Calculated properties

## BiPb2Pd8 (C2/m)
r2SCAN+SOC results
remark: doubtful: it includes the strain energy of another functional's geometry
heat of formation: -0.21 eV atom⁻¹

## Sr2AuPd3Ga4 (P-4m2)
AM05 results
remark: doubtful: it includes the strain energy of another functional's geometry
heat of formation: -0.68 eV atom⁻¹

## Rh4NiAgAl6 (C2/m)
r2SCAN results
heat of formation: -0.84 eV atom⁻¹

## In4AuIrBa2 (Amm2)
N12 results
remark: doubtful: it includes the strain energy of another functional's geometry
heat of formation: -0.37 eV atom⁻¹